Computed values

Formula & Symmetry & Functional & Remark & Result & measured \\
\hline
MgB2O4 & C2/c, no. 15 & DFT (r2SCAN) & doubtful & lattice constant a 9.275 Å & - \\
AlNi & Pmmn, no. 59 & DFT (r2SCAN) & - & lattice constant a 2.668 Å; cell parameter along the b axis 4.345 Å; c-axis lattice parameter 4.195 Å; theoretical density 5.851 g/cm3; avg. NN distance r_NN 2.456 Å & AlNi (Pm-3m): density = 5.86 g/cm³ \\